Relaxed structures from a DFT study of Y on Ca's site next to interstitial H in CaF2 (Fm-3m)

They can include metastable forms and reference structures, such as a clean host or a free molecule. Learned potentials proposed many of the starting structures, and made any amorphous part.

A periodic cell (Ca39F80HY), relaxed in HSE06:
121
Lattice="-5.4676 8.2014 8.2014 -8.2014 8.2014 -5.4676 -8.2014 -5.4676 8.2014" pbc="T T T"
F -6.835 4.105 -1.366
F -4.095 4.1 -1.366
F -9.569 6.834 -1.367
F -6.831 6.833 -1.366
F -9.569 9.572 -1.394
Ca -8.198 2.74 -0.005
Ca -2.725 2.731 0
Ca -10.918 5.475 -0.004
Ca -5.473 5.468 -0.004
Ca -8.197 8.191 -0.009
Ca -10.924 10.934 -0.01
F -1.314 1.314 1.31
F -9.567 9.567 1.347
F -12.251 12.267 1.316
F -6.823 1.369 1.367
F -4.083 1.377 1.374
F -12.317 4.109 1.36
F -9.577 4.1 1.369
F -6.839 4.105 1.366
F -4.101 4.099 1.361
F -12.309 6.832 1.368
F -9.569 6.839 1.365
F -6.836 6.837 1.366
F -12.309 9.571 1.369
Ca -8.199 0.003 2.732
Ca -10.947 2.725 2.731
Ca -5.479 2.751 2.738
Ca -13.672 5.462 2.735
Ca -8.202 5.467 2.736
Ca -10.956 8.209 2.72
Ca -13.668 11 2.732
H -13.672 13.975 2.731
Y -13.67 16.19 2.732
Ca -2.784 0.025 2.779
F -6.837 -1.367 4.103
F -4.111 -1.356 4.113
F -12.303 1.366 4.103
F -9.577 1.361 4.093
F -6.842 1.366 4.099
F -4.119 1.382 4.114
F -15.087 4.048 4.051
F -12.319 4.108 4.111
F -9.582 4.101 4.099
F -6.839 4.105 4.098
F -4.108 4.109 4.096
F -15.035 6.81 4.101
F -12.307 6.832 4.1
F -9.583 6.842 4.089
F -6.84 6.832 4.097
F -15.035 9.554 4.095
F -12.31 9.569 4.099
F -9.584 9.583 4.077
F -15.081 12.26 4.148
F -12.252 12.268 4.148
F -14.962 1.504 4.176
F -15.113 15.171 4.175
Ca -8.247 8.226 5.413
Ca -13.668 13.656 5.398
Ca -10.942 -0.005 5.458
Ca -5.481 0.006 5.482
Ca -8.219 2.72 5.456
Ca -13.619 2.759 5.518
Ca -16.399 5.465 5.46
Ca -10.925 5.475 5.477
Ca -5.47 5.454 5.535
Ca -13.665 8.206 5.463
Ca -16.4 10.919 5.47
Ca -10.93 10.933 5.477
F -9.569 -1.392 6.83
F -6.836 -1.393 6.835
F -12.29 1.372 6.845
F -9.57 1.351 6.834
F -6.839 1.354 6.839
F -15.027 4.11 6.822
F -9.567 4.099 6.838
F -6.883 4.056 6.782
F -17.766 6.834 6.827
F -15.037 6.832 6.832
F -12.302 6.84 6.836
F -9.568 6.832 6.832
F -6.911 6.97 6.756
F -17.764 9.567 6.829
F -15.029 9.565 6.836
F -12.288 9.566 6.838
F -9.543 9.572 6.829
F -17.751 12.318 6.818
F -15.025 12.304 6.836
F -6.885 -4.154 6.887
F -12.285 4.116 6.858
Ca -8.198 -0.004 8.201
Ca -10.919 2.737 8.214
Ca -13.667 5.476 8.21
Ca -8.128 5.451 8.198
Ca -16.403 8.201 8.206
Ca -10.924 8.195 8.203
Ca -19.09 10.962 8.154
F -20.427 9.704 9.492
F -9.57 -1.391 9.569
F -12.303 1.369 9.57
F -9.569 1.351 9.569
F -15.036 4.102 9.566
F -12.303 4.102 9.584
F -9.566 4.1 9.563
F -17.766 6.841 9.568
F -15.032 6.838 9.567
F -12.3 6.839 9.568
F -9.569 6.832 9.569
F -17.766 9.567 9.565
F -15.03 9.571 9.566
Ca -10.949 -0.004 10.938
Ca -13.67 2.724 10.942
Ca -16.409 5.482 10.923
Ca -10.929 5.475 10.924
Ca -19.205 8.191 10.934
F -12.302 1.367 12.3
F -15.043 4.11 12.312
F -12.294 4.11 12.319
F -17.766 6.841 12.295
F -15.032 6.832 12.301
Ca -13.669 5.463 13.67
F -14.982 4.047 15.082

A periodic cell (Ca39F80HY), relaxed in DD-r2SCAN (45.6% exact exchange):
121
Lattice="-5.4035 8.1053 8.1053 -8.1053 8.1053 -5.4035 -8.1053 -5.4035 8.1053" pbc="T T T"
F -9.456 6.753 -1.352
F -6.75 6.753 -1.351
F -9.455 9.458 -1.376
F -6.754 4.057 -1.349
F -4.046 4.05 -1.347
Ca -8.102 2.707 -0.003
Ca -2.695 2.7 0.001
Ca -10.791 5.409 -0.004
Ca -5.409 5.403 -0.002
Ca -8.101 8.095 -0.008
Ca -10.796 10.804 -0.009
F -1.299 1.297 1.297
F -12.172 4.06 1.345
F -4.052 4.05 1.346
F -9.457 6.758 1.349
F -9.453 9.454 1.333
F -12.104 12.119 1.299
F -6.743 1.352 1.351
F -4.036 1.361 1.359
F -9.464 4.051 1.354
F -6.758 4.056 1.351
F -12.164 6.75 1.353
F -6.755 6.756 1.351
F -12.164 9.458 1.353
Ca -8.103 0.002 2.7
Ca -2.751 0.023 2.748
Ca -10.818 2.693 2.7
Ca -5.414 2.718 2.708
Ca -13.509 5.398 2.704
Ca -8.106 5.402 2.705
Ca -10.827 8.113 2.689
Ca -13.508 10.875 2.701
H -13.511 13.784 2.701
Y -13.509 16.007 2.702
F -9.466 1.343 4.045
F -14.909 3.998 4.004
F -4.058 4.059 4.049
F -9.471 6.76 4.041
F -14.858 9.442 4.048
F -9.472 9.47 4.03
F -6.757 -1.352 4.056
F -4.064 -1.343 4.067
F -12.161 1.35 4.057
F -6.762 1.348 4.051
F -4.072 1.365 4.068
F -14.784 1.481 4.129
F -12.173 4.059 4.063
F -9.47 4.051 4.051
F -6.759 4.057 4.051
F -14.858 6.729 4.054
F -12.162 6.75 4.052
F -6.759 6.752 4.052
F -12.164 9.456 4.052
F -14.907 12.112 4.103
F -12.105 12.119 4.103
F -14.936 14.988 4.129
Ca -13.507 13.495 5.335
Ca -10.813 -0.006 5.396
Ca -5.417 0.006 5.42
Ca -8.123 2.686 5.392
Ca -16.206 5.401 5.399
Ca -10.797 5.41 5.413
Ca -13.504 8.11 5.4
Ca -8.151 8.128 5.351
Ca -16.208 10.789 5.408
Ca -10.801 10.803 5.415
Ca -13.458 2.725 5.455
Ca -5.406 5.389 5.473
F -6.805 4.005 6.701
F -14.85 4.061 6.743
F -17.557 6.752 6.748
F -6.83 6.883 6.676
F -17.556 9.452 6.75
F -17.542 12.172 6.739
F -6.803 -4.107 6.806
F -9.456 -1.376 6.752
F -6.756 -1.378 6.757
F -9.459 1.334 6.755
F -6.759 1.338 6.761
F -12.145 1.354 6.767
F -12.14 4.067 6.78
F -9.455 4.051 6.759
F -14.859 6.751 6.753
F -12.157 6.758 6.757
F -9.453 6.752 6.753
F -14.854 9.451 6.758
F -12.144 9.453 6.759
F -9.431 9.458 6.752
F -14.849 12.159 6.757
Ca -8.101 -0.005 8.107
Ca -10.791 2.704 8.119
Ca -13.505 5.411 8.115
Ca -8.032 5.387 8.104
Ca -16.21 8.104 8.111
Ca -10.795 8.098 8.108
Ca -18.865 10.832 8.059
F -20.187 9.585 9.381
F -9.457 -1.375 9.458
F -9.456 1.334 9.459
F -12.159 1.351 9.459
F -14.859 4.052 9.455
F -12.159 4.052 9.472
F -9.454 4.052 9.453
F -17.557 6.76 9.457
F -14.855 6.757 9.456
F -12.155 6.758 9.458
F -9.454 6.752 9.458
F -17.56 9.455 9.454
F -14.855 9.458 9.456
Ca -10.819 -0.005 10.811
Ca -13.51 2.693 10.815
Ca -16.216 5.416 10.796
Ca -10.8 5.41 10.797
Ca -18.981 8.094 10.807
F -12.158 1.35 12.159
F -14.866 4.061 12.168
F -12.15 4.061 12.174
F -17.557 6.759 12.153
F -14.855 6.75 12.158
Ca -13.508 5.4 13.509
F -14.806 3.998 14.906

A periodic cell (Ca39F80HY), relaxed in r2SCAN:
121
Lattice="-5.4383 8.1575 8.1575 -8.1575 8.1575 -5.4383 -8.1575 -5.4383 8.1575" pbc="T T T"
F -6.798 4.083 -1.358
F -4.073 4.076 -1.356
F -9.517 6.797 -1.359
F -6.794 6.796 -1.358
F -9.517 9.519 -1.384
Ca -8.154 2.724 -0.003
Ca -2.712 2.715 0.001
Ca -10.859 5.445 -0.003
Ca -5.443 5.438 -0.003
Ca -8.153 8.147 -0.007
Ca -10.865 10.874 -0.008
F -1.311 1.305 1.309
F -9.515 9.515 1.342
F -12.185 12.199 1.311
F -6.787 1.361 1.36
F -4.064 1.369 1.368
F -12.248 4.086 1.353
F -9.524 4.077 1.363
F -6.801 4.082 1.36
F -4.078 4.076 1.355
F -12.243 6.794 1.361
F -9.518 6.802 1.359
F -6.799 6.799 1.36
F -12.243 9.519 1.362
Ca -8.155 0.002 2.718
Ca -10.887 2.71 2.717
Ca -5.449 2.735 2.725
Ca -13.597 5.431 2.722
Ca -8.157 5.437 2.723
Ca -10.897 8.165 2.706
Ca -13.595 10.94 2.718
H -13.598 13.892 2.718
Y -13.596 16.1 2.719
Ca -2.77 0.025 2.767
F -15.001 4.024 4.034
F -6.801 -1.361 4.082
F -4.09 -1.351 4.093
F -12.237 1.358 4.082
F -9.526 1.352 4.071
F -6.805 1.357 4.077
F -4.099 1.375 4.095
F -12.25 4.086 4.09
F -9.53 4.077 4.078
F -6.802 4.083 4.078
F -4.085 4.086 4.076
F -14.954 6.772 4.08
F -12.241 6.794 4.078
F -9.532 6.804 4.067
F -6.802 6.796 4.076
F -14.954 9.502 4.074
F -12.244 9.517 4.078
F -9.534 9.532 4.055
F -15 12.192 4.126
F -12.186 12.199 4.127
F -14.875 1.484 4.16
F -15.037 15.078 4.16
Ca -10.883 -0.006 5.431
Ca -8.175 2.704 5.427
Ca -16.31 5.434 5.433
Ca -10.866 5.445 5.448
Ca -13.592 8.161 5.435
Ca -8.205 8.182 5.384
Ca -16.311 10.859 5.442
Ca -10.872 10.873 5.45
Ca -13.594 13.582 5.372
Ca -5.452 0.005 5.455
Ca -13.543 2.744 5.491
Ca -5.44 5.424 5.506
F -6.846 4.032 6.747
F -6.879 6.921 6.715
F -6.843 -4.134 6.846
F -9.517 -1.385 6.795
F -6.8 -1.387 6.8
F -9.519 1.343 6.798
F -6.802 1.347 6.805
F -12.223 1.363 6.81
F -14.945 4.087 6.788
F -12.217 4.095 6.824
F -9.514 4.077 6.802
F -17.67 6.795 6.792
F -14.956 6.795 6.796
F -12.236 6.802 6.8
F -9.516 6.795 6.796
F -17.669 9.513 6.793
F -14.949 9.513 6.801
F -12.223 9.514 6.802
F -9.494 9.519 6.795
F -14.944 12.238 6.8
F -17.654 12.252 6.781
Ca -18.985 10.903 8.109
Ca -8.154 -0.006 8.159
Ca -10.859 2.721 8.172
Ca -13.593 5.446 8.167
Ca -8.086 5.421 8.156
Ca -16.315 8.156 8.163
Ca -10.865 8.15 8.16
F -20.312 9.641 9.437
F -9.518 -1.384 9.519
F -9.517 1.343 9.52
F -12.237 1.36 9.519
F -14.955 4.079 9.516
F -12.237 4.078 9.532
F -9.513 4.078 9.513
F -17.671 6.804 9.518
F -14.951 6.801 9.517
F -12.234 6.801 9.518
F -9.517 6.795 9.518
F -17.671 9.516 9.515
F -14.95 9.519 9.516
Ca -10.889 -0.005 10.88
Ca -13.597 2.71 10.884
Ca -10.87 5.445 10.866
Ca -16.321 5.451 10.865
Ca -19.101 8.146 10.877
F -12.236 1.359 12.236
F -14.962 4.087 12.245
F -17.672 6.804 12.231
F -14.951 6.794 12.237
F -12.228 4.087 12.251
Ca -13.595 5.433 13.597
F -14.906 4.024 14.998
